Computed values

PBEsol on r2SCAN geometries predicts that the model's only Al atom bonded to four Ti and two O in the electrode in a stack of amorphous HfO$_{2}$ sandwiched between Ti$_{3}$AlC(001) electrodes (remark: atoms' shifts narrowly missed their lab check; one small model of the interface; the stack's own moments are left out; the frozen core made Al's shifts 12% off in test molecules) has an initial-state Al 2p core-level shift relative to the average line inside the electrode of 0.33 eV.